Computed values

PtZnLa2O6 in P21/c, monoclinic, (111) facet | r²SCAN | surface energy: 1.42 J m-2
NiTaK2Se4 in C2/c, monoclinic, (001) facet | r2SCAN+rVV10 | surface energy: 0.19 J m-2